Computed values

LuFe4Ge2, (100)-oriented slab, about 10 Å thick, with silicon in place of the outermost germanium | DFT-PBEsol | N(E) within ~0.2 eV of EF 0.758 states/eV per atom | spin polarization near the Fermi level -11.01 % | maximum local spin moment 2.138 Bohr magnetons
orthorhombic ZrPt4Pd (Cmcm), (010) facet, 5.9 Å thick film | PET-OMAD-S (machine-learned potential) | surface energy γ 2.32 J/m²
KNa4I5 (Immm) | DFT-PBEsol | V/N 34.9 Å3/atom
monoclinic CsGaSe2 (C2/c) | DFT-PBEsol | V/N 33.3 Å3/atom
tetragonal Ta2Se (P4/nmm), Lu-on-Ta substitution (14-fold site), substituted fraction x = 1/16 | MGGAC | N(E) within ~0.4 eV of EF 0.474 states/eV per atom
tetragonal SrCaGe (P4/nmm), (100) facet, 22.0 Å thick film | HISS | calculated direct band gap 0.802 eV
orthorhombic BaCoSi2 (Pmmn), (100) facet, 9.7 Å thick film | r2SCAN+rVV10 | surface energy γ 1.28 J/m²
tetragonal WRhPt (I4mm), (110) facet, 7.8 Å thick film | vdW-DF2 | work function 5.30 eV
orthorhombic HPN2 (P212121), neutral vacant N site (3-fold site), pure-element reservoirs, 32-atom supercell | DFT (r2SCAN) | E_f 3.20 eV
monoclinic Sr2AgAl (P21/m), (010) facet, 7.0 Å thick film | HSE12s | N(E) within ~0.2 eV of EF 0.575 states/eV per atom
orthorhombic Hf2Zr2NbN5 (Imm2) | DFT (r2SCAN) | ΘD (elastic) 573.8 K
WFeIr6 (P4/mmm) | DFT-PBEsol | a 5.401 angstrom | c lattice constant 3.821 angstrom
cubic copper(I) tetracyanoborate (CuBC4N4) (P-43m), Sb-on-C substitution, substituted fraction x = 1/16 | hybrid DFT (HSE06) (remark: doubtful: a hybrid seldom loses a moment, so this one has probably kept a false state from its start) | calculated largest spacing between adjacent energy levels near the Fermi level 1.706 eV | calculated energy gap between occupied and unoccupied states 0.000 eV | total spin magnetic moment of the cell 0.000 Bohr magnetons | maximum local spin moment 0.001 Bohr magnetons
tetragonal Ru2PtNiAl4 (P4/mmm), (110) facet, 8.5 Å thick film | r2SCAN+rVV10 | N(E) within ~0.2 eV of EF 0.414 states/eV per atom
trigonal SnGe2Te3 (P3m1), neutral vacant Ge site (site 1 of 2), pure-element reservoirs, 24-atom supercell | r2SCAN+rVV10 (remark: doubtful) | E_f 0.11 eV
monoclinic CaMg5Sn6 (C2/m), (010) facet, 14.3 Å thick film | hybrid DFT (HSE06) | work function 3.78 eV